When H at the Σ5 (310)[001] symmetric tilt grain boundary in bcc Mo (1.27 solute atoms per nm²) is calculated with DFT (PBEsol) (remark: the same calculation in r2SCAN missed its lab check), the segregation energy at the most stable site, relative to the most stable site in bulk Mo (negative = bound) is -0.85 eV.